manganese metastannate (MnSnO3) in R3c, no. 161 (+2% biaxial (0001) strain at constant perpendicular cell length) was studied in rigid-ion Morse (force field), where its energy relative to the unstrained cell equals 10.88 meV/atom and its mean in-plane stress, positive in tension equals 7.050 GPa. RuPd2Co3Si3 in Amm2 (+1.5% shear strain between [001] and [100]) was studied in PET-OMat-S (machine-learned potential), where its energy relative to the unstrained cell equals 0.849 meV/atom and its shear stress equals 1.422 GPa. Within PET-OMAD-S (machine-learned potential), PdIrMn6 in P-6m2, no. 187 (-0.8% uniaxial deformation along [0001]) is found to have an energy relative to the unstrained cell of 0.965 meV/atom and a uniaxial stress, positive in tension of -3.391 GPa. Within GFN1-xTB (tight binding), B1 silicon carbide (+2.4% uniaxial deformation along [111]) is found to have an energy relative to the unstrained cell of 8.727 meV/atom and a uniaxial stress, positive in tension of 12.48 GPa. Within CHGNet 0.3.0 (machine-learned potential), L12 Ir3Ta in Pm-3m, no. 221 ((001) in-plane biaxial strain of +1.5%) is found to have an energy relative to the unstrained cell of 3.112 meV/atom and a mean in-plane stress, positive in tension of 2.065 GPa. Within DFT (PBE), La4Y2O9 in C2/m (+0.8% biaxial strain in the (001) plane) is found to have an energy relative to the unstrained cell of 0.472 meV/atom and a mean in-plane stress, positive in tension of 0.640 GPa. CuPt-ordered Ga0.5Al0.5As in R3m, no. 160 (+3.6% biaxial (0001) strain at constant perpendicular cell length) was studied in DFT (PBE), where its energy relative to the unstrained cell equals 27.87 meV/atom and its mean in-plane stress, positive in tension equals 4.891 GPa. Within SevenNet-0 (machine-learned potential), ordered Hf0.5Ti0.5NbO4 in Pm, no. 6 (+2.4% axial strain along [100] at fixed cross-section) is found to have an energy relative to the unstrained cell of 5.453 meV/atom and a uniaxial stress, positive in tension of 5.966 GPa.